Calculated properties

rigid-ion Morse (force field) predicts that BaCaTi2O6 (No. 38) (remark: doubtful) has a volume of 12.1 Å³ per atom.
LDA gives α-BaSnP2O8 (+2.4% [001] uniaxial strain, lateral dimensions fixed) (remark: doubtful) a reciprocal of the direction-averaged inverse hole effective mass of 2.304 m₀.